[vdW-DF2] Sr4Hf3TiO12 (No. 2), neutral vacancy on the strontium sublattice (V_{Sr}) (8-fold site), 40-atom simulation cell, with respect to the elemental phases (remark: doubtful: it includes the strain energy of another functional's geometry): formation energy = 8.78 eV
[GGA-PBEsol] ZrTiO4 (100) surface (No. 113), 9.4 Å thin film: surface energy = 0.95 J/m2
[HSE] Ca4Al6O13 (I-43m), Se substituting for O (3-fold site), 1 in 26: computed widest gap near the Fermi level = 4.612 eV, computed gap between filled and empty levels = 4.612 eV
[GGA-PBEsol] Hf3GeO8 (P2): volume = 11.2 Å³/atom
[SG4] Ti2V2GeSi (No. 99), tantalum atom occupying a vanadium lattice site (Ta_{V}), site fraction 1/8 (remark: doubtful: it includes the strain energy of another functional's geometry): substitution energy = 0.47 eV
[HSE] La2Co4SiGeN2 (Amm2): density of states within about 0.4 eV of the Fermi level = 0.255 states/eV per atom, spin polarisation near the Fermi level = 9.40 %, largest spin moment on one atom = 1.963 μB
[BEEF-vdW] SrFe2OSe2 (No. 59), sulfur atom occupying a selenium lattice site (S_{Se}), site fraction 1/8 (remark: not the ground state): net spin moment of the cell = 32 μB, largest spin moment on one atom = 3.423 μB
[HSE] RbAuSe (100) surface (No. 63), 13.5 Å thin film: mean distance to the nearest neighbour = 2.775 Å, distance between the film's outermost nuclei = 10.52 Å, shortest distance between two atoms = 2.433 Å